Calculated properties

According to r2SCAN meta-GGA, ordered TiNiCuIn₀.₅Al₀.₅ in P4̄m2 has a magnitude of C_Q(Cu) of 5.72 MHz, a highest Cu NQR frequency of 3.01 MHz, a principal EFG component V_zz at the In site of 0.21 ×10²¹ V/m², an EFG asymmetry parameter η at the In site of 0.00, a magnitude of C_Q(In) of 3.96 MHz and a highest In NQR frequency of 0.659 MHz.
According to r²SCAN with spin–orbit coupling, KAgHfSeS2 in P21/m has a spin splitting of the valence band of 0.00 meV, a linear spin-splitting coefficient for holes of 0.00 eV Å, a spin-splitting energy ΔE (CB) of 0.00 meV and a conduction-band spin-splitting coefficient α of 0.00 eV Å.
At the r2SCAN meta-GGA level, La1 Pd2 Sb1 Sn1 in P4/nmm shows a real dielectric function ε_1(633 nm) of -0.25 and an ε″(633 nm) of 15.
According to r2SCAN meta-GGA, BaSi in Cmcm has a bulk modulus K of 35 GPa.